{"compound": "am-InGaZnO4", "system": "Zn atom (bonded to 4 O; 2.26 Å from the defect) at interstitial H (charge -1; as a hydroxyl; nearest metals Zn at 2.2 Å, Zn at 2.3 Å, Ga at 2.4 Å, In at 2.7 Å and In at 3.0 Å)", "method": "r²SCAN", "remark": "such values missed their lab check; a learned potential made the glass; it may ionize in a larger cell; metals trap two of the electrons, and in HSE06 such forms are almost never as stable as charge +1; includes a lasting rearrangement of the glass", "⁶⁷Zn NQCC (C_Q) [MHz]": 20.3, "η_Q": 0.70}